Calculated properties

Task: estimate the PBEsol ΔSCF on r2SCAN+rVV10 geometries result for an N atom (in C6H17HfN2O; bonded to 2 C and Hf) of the adsorbed product of the step O-Hf(NEtMe)3* + H2O → O-Hf(NEtMe)2(OH)* + HNEtMe (earlier: Hf(NEtMe)4 binds at O-H and loses NEtMe as HNEtMe) on hydroxylated monoclinic ZrO₂(1̄11) surface (4.5 bridging OH/nm²) (coverage 0.75 per nm²) (remark: its lab check passed, but had no case like this; the product may have lower forms).
Answer: N 1s BE (vs. E_vac of the adsorbate-free surface, one-point calibration to experiment) 402.41 eV

Task: estimate the HSE06 ΔSCF on r2SCAN+rVV10 geometries result for a surface N atom (bonded to 2 Si, and to C of the adsorbate; 0.2 Å below the adsorbate-free surface's top heavy atom) beside reacted dicobalt hexacarbonyl tert-butylacetylene (split into C12H9Co2O6 (on N and Si) and H (on N)) on bare β-Si3N4(0001) (coverage 0.67 per nm²) (remark: its lab check passed, but had no case like this; the surface is metastable, as it has a lower form; other products may be lower).
Answer: N 1s BE (vs. E_vac of the adsorbate-free surface, one-point calibration to experiment) 404.04 eV and binding energy offset of the nitrogen 1s photoemission peak from the substrate's own peak 1.38 eV

Q: What does PBEsol ΔSCF on r2SCAN+rVV10 geometries give for an N atom (in C8H24N4Ta; bonded to 2 C and Ta; one of 2 alike) of the adsorbed product of the step O-H* + Ta(NMe2)5 → O-Ta(NMe2)4* + HNMe2 on hydroxylated monoclinic HfO₂(001) surface (7.6 bridging OH/nm²) (coverage 0.95 per nm²) (remark: its lab check passed, but had no case like this; the product may have lower forms)?
A: The N 1s BE (vs. E_vac of the adsorbate-free surface, one-point calibration to experiment) is 402.98 eV.

Q: What does HSE06 ΔSCF on r2SCAN+rVV10 geometries give for an N atom (bonded to C and Mo; accepting an H bond from O; one of 2 alike) of intact adsorbed Mo(NtBu)2(NMe2)2 on amorphous Al₂O₃ surface with OH at an areal density of 7.2 nm⁻² (coverage 0.45 per nm²) (remark: its lab check passed, but had no case like this; one small patch, and a learned potential made the glass; the surface is metastable, as it has a lower form; at best metastable, as a reacted form is lower; a bond of the surface opens)?
A: The N 1s BE (vs. E_vac of the adsorbate-free surface, one-point calibration to experiment) is 402.96 eV.

Task: estimate the PBEsol ΔSCF on r2SCAN+rVV10 geometries result for an N atom (in C8H24N4Ta; bonded to 2 C and Ta; N-C 1.45 Å, N-Ta 1.95 Å) of the adsorbed product of the step Ge-H* + Ta(NMe2)5 → Ge-Ta(NMe2)4* + HNMe2 on H-terminated Ge(100)-(2×1) (one H per dimer atom) (coverage 0.78 per nm²) (remark: its lab check passed, but had no case like this; the product may have lower forms; less sure, as electrons probably drifted into a level that the hole pulls down).
Answer: N 1s BE (vs. E_vac of the adsorbate-free surface, one-point calibration to experiment) 403.77 eV

Task: estimate the r2SCAN ΔSCF on r2SCAN+rVV10 geometries result for a surface N atom (bonded to 3 Al, and to Zn of the adsorbate; 1.8 Å below the adsorbate-free surface's top heavy atom) beside the adsorbed product of the step N-H* + ZnEt2 → N-ZnEt* + C2H6 on AlN(10-10), with one NH2 on each top Al and one H on each top N (coverage 1.08 per nm²) (remark: its lab check passed, but had no case like this; the product may have lower forms).
Answer: N 1s BE (vs. E_vac of the adsorbate-free surface, one-point calibration to experiment) 400.70 eV, binding energy offset of the nitrogen 1s photoemission peak from the substrate's own peak -0.16 eV, initial-state N 1s chemical shift referenced to the substrate signal -0.09 eV and relaxation contribution to the N 1s chemical shift with respect to the substrate peak -0.07 eV

Task: estimate the r2SCAN ΔSCF on r2SCAN+rVV10 geometries result for an N atom (bonded to H and 2 C, and to Si of the surface) of intact adsorbed HNMe2 on amorphous SiO₂ bearing 4.1 fluorine atoms per square nanometer (coverage 0.69 per nm²) (remark: its lab check passed, but had no case like this; one small patch, and a learned potential made the glass; the surface is metastable, as it has a lower form).
Answer: N 1s BE (vs. E_vac of the adsorbate-free surface, one-point calibration to experiment) 406.94 eV

Q: What does r2SCAN ΔSCF on r2SCAN+rVV10 geometries give for an N atom (bonded to 2 C and Zr, and to Cu of the surface; one of 2 alike) of intact adsorbed Zr(NMe2)4 on pristine Cu(111) (coverage 0.67 per nm²) (remark: its lab check passed, but had no case like this)?
A: The N 1s core-level binding energy relative to E_F (calibrated against one experimental peak) is 398.20 eV.

Task: estimate the PBEsol ΔSCF on r2SCAN+rVV10 geometries result for an N atom (in C4H10N; bonded to 2 C, and to Si of the surface) of reacted SiH2(NEt2)2 (split into C4H12NSi (on Si) and C4H10N (on Si)) on bare Si(100) in the p(2×2) buckled-dimer reconstruction (coverage 0.42 per nm²) (remark: its lab check passed, but had no case like this; other products may be lower).
Answer: N 1s BE (vs. E_vac of the adsorbate-free surface, one-point calibration to experiment) 402.97 eV